DFT results

rhombohedral InGaZnO₄ in R3m, no. 160; DFT-PBE (remark: doubtful: it includes the strain energy of another functional's geometry); formation energy: -1.6 eV atom⁻¹
trigonal MgCd₂Se₃ in P3m1, no. 156, As-on-Se substitution (site 2 of 6), 1 in 18; DFT-PBEsol (remark: doubtful: the moment doesn't fit the electron count, so bands are partly filled on this k-mesh); calculated largest eigenvalue gap in the neighborhood of the Fermi level: 0.517 eV; calculated gap between the highest occupied and lowest unoccupied levels: 0.000 eV
rock-salt NiO, Al-on-Ni substitution, 6.25% Al; DFT-PBEsol (remark: not the ground state; doubtful: the cells may be in different spin or electronic states, so their differences needn't come from the stated change); density of states within about 0.4 eV of the Fermi energy: 0.848 states/eV per atom; spin polarization near the Fermi level: -25.43 %; net μ_spin per cell: 15.24 μ_B; largest single-site spin moment (m_max): 1.386 μ_B
monoclinic ZrTi₅N₆ in C2/m, no. 12; PET-MAD-S 1.6 (machine-learned potential); modulus of rigidity (Hill average): 147.9 GPa; E_VRH: 368.7 GPa